BN (F-43m), Si on B's site next to a vacancy of N, charge 0, spin 1, about C3v symmetry, nucleus: Si with 3 N at 1.85 Å and 3 B at 2.18 Å, part of the defect and with the most spin by r²SCAN on HSE06 geometries -> Voronoi spin population of the atom 0.351 electrons
an extra Co atom in densified amorphous SiO2, charge -1, Fermi level at mid-gap, mean over cells' lowest sites by r2SCAN meta-GGA (remark: not checked against measurements; the glass is a bond-switching model) -> insertion energy relative to bulk Co 4.67 eV, solution energy relative to a free cobalt atom 0.04 eV
abstraction Al(C2H5)3(g) + H(g) → Al(C2H4)(C2H5)2(g) + H2(g) by transition-state theory with Eckart tunneling on PBE0-D3(BJ)//ωB97X-D3(BJ) -> log10 of the high-pressure-limit rate constant (cm³ molecule⁻¹ s⁻¹) at 100 °C -10.0, log10 of the high-pressure-limit rate constant (cm³ molecule⁻¹ s⁻¹) at 200 °C -10.2, log10 of the high-pressure-limit rate constant (cm³ molecule⁻¹ s⁻¹) at 300 °C -10.3, log10 of the high-pressure-limit rate constant (cm³ molecule⁻¹ s⁻¹) at 400 °C -10.3
In2O3 glass, reaction In-O + NH3 → In-NH2 + H-O of one molecule with one In-O bond, for a single typical 2.15 Å bond, target In 5-fold coordinated by O, leaving O 4-fold by In at 99°, 102° and 107° to the bond by PBE0-D3(BJ) on r²SCAN+rVV10 geometries (remark: barely checked against measurements; a learned potential made the glass; other bonds change too; probably about 0.2 eV too low, to judge by coupled cluster on molecules; the search is unsure in glasses with a metal; includes the molecule's move from another atom, where it may react more easily; next to no barrier is left with zero-point energy; the attacked bond doesn't fully break) -> E_act with respect to the molecule's most favorable state next to the bond 0.00 eV
Zn monomer at an A step (square microfacet) on Ru(0001) by transition-state theory on PBEsol (remark: the same calculation in r2SCAN+rVV10 missed its lab check on barriers) -> hop frequency per pathway along the bottom of the step at 25 °C 30000 s⁻¹, hop frequency per pathway along the bottom of the step at 100 °C 1.3e+06 s⁻¹, hop frequency per pathway along the bottom of the step at 250 °C 9.6e+07 s⁻¹, hop frequency per pathway along the bottom of the step at 400 °C 1.1e+09 s⁻¹
cubic PdCu (No. 221), under uniaxial tension along [111], all other stress components relaxed by r2SCAN meta-GGA (remark: past the first instability in r2SCAN) -> ε_trans (⊥ load, ⊥ [1-10]) at ε_axial = +10% -2.5 %, ε_trans (⊥ load, ⊥ [1-10]) at ε_axial = +12.5% -3.1 %, ε_trans (⊥ load, ⊥ [1-10]) at ε_axial = +15% -3.6 %, ε_trans (⊥ load, ⊥ [1-10]) at ε_axial = +17.5% -4.2 %, ε_trans (⊥ load, ⊥ [1-10]) at ε_axial = +20% -4.8 %, ε_trans (⊥ load, ⊥ [1-10]) at ε_axial = +22.5% -5.4 %
zinc blende gallium monoarsenide (No. 216), Ir_Ga, spin state with total moment 1 μB for defect charge +1 and 2 μB for defect charge 0 by DD-r²SCAN (remark: the spin is unsure) -> donor level (+/0) above E_v 0.54 eV, donor ionization energy (+/0) 0.80 eV
bare Mo(110), band of the antisymmetric C-H stretch of CH3 bonded to Mo and Si (2 modes per cell) at the reacting site after the step SiMe3(NMe2) → SiMe3* + NMe2*, 1.1 nm² cell by r²SCAN+rVV10 (remark: such values missed their lab check in r2SCAN+rVV10; the product may have lower forms) -> mean harmonic wavenumber weighted by IR intensity 3096 cm-1, ν_anh (Morse estimate) 2965 cm-1, harmonic wavenumber after deuteration (H → D) 2294 cm-1